Calculated properties

Al3WCo2 in P-4m2, tetragonal
functional: SCAN+rVV10
volume: 15 Å³/atom